Calculated properties

We ran RPBE on interstitial oxygen at the (113)[11̄0] Σ11 symmetric tilt grain boundary of fluorite NiSi₂ (Γ = 1/0.72 atoms/nm²) (remark: not checked against measurements) and found that its segregation energy for the energetically preferred site, interstitial solute in bulk NiSi₂ as reference (negative = stable segregation) is -1.59 eV. We ran RPBE on interstitial N at the metastable form of the coincidence interface of Si-terminated NiSi2(111) with N-terminated TiN(111) (one solute atom per 0.88 nm², matched at 7:12 surface cells, rotated by 10.9°, TiN strained by -2.8% and -2.8%) (remark: not checked against measurements; an idealized interface, with no sites tried inside the TiN; the clean interface may be only metastable) and found that its segregation energy for the energetically preferred site, interstitial solute in bulk NiSi₂ as reference (negative = stable segregation) is -1.54 eV. We ran RPBE on O_i at the NiSi₂(111)/3C-SiC(111) CSL interface (both surfaces Si-terminated) (solute coverage 1 atom per 1.13 nm², 9:13 coincidence cell, 13.9° rotation, SiC strained 2.9% and 2.9%) (remark: not checked against measurements; an idealized interface, with no sites tried inside the SiC) and found that its segregation energy for the energetically preferred site, interstitial solute in bulk NiSi₂ as reference (negative = stable segregation) is -2.09 eV.